Calculated properties

| formula | symmetry | theory | result |
|---|---|---|---|
| B3N2P | I-4m2 | DFT (PBEsol) | lowest optical phonon at the zone centre (negative if imaginary) 349.9 cm⁻¹; mean electronic relative permittivity 7.953; long-wavelength refractive index (mean over directions) 2.820 |
| trigonal ScInGaN$_{3}$ | P3m1 | PET-MAD-S 1.6+D3(BJ) (machine-learned potential) | lowest optical phonon at the zone centre (negative if imaginary) 109.9 cm⁻¹ |